Formula, Space group, Method, Result
orthorhombic zirconium dialuminide, #74, r²SCAN, atomic volume 18 Å3/atom
monoclinic TlGeAsO6, #10, G0W0 from r²SCAN, theoretical G₀W₀ quasiparticle band gap 2.73 eV